Within r2SCAN+rVV10, SiH3(NEt2) adsorbed on Si(100)-(2×1), with one Cl on each dimer atom (undissociated, 0.85 molecules/nm²) is found to have a min. nonbonded d(N···Cl), N in adsorbate, Cl in surface of 3.16 Å.